Simulation summary

amorphous mixed oxide of indium, gallium and zinc in the atomic proportions 1:2:1, O atom (bonded to 1 In and 2 Ga; 2.64 Å from the defect) at interstitial H (charge +1; as a hydroxyl; nearest metals Ga at 2.4 Å, Ga at 2.4 Å, Zn at 2.4 Å, Ga at 2.7 Å and Zn at 2.8 Å) / LAK on r2SCAN geometries (remark: such values missed their lab check; a learned potential made the glass; the sign means little, as η is near 1) / ¹⁷O quadrupole coupling constant (C_Q) -4.87 MHz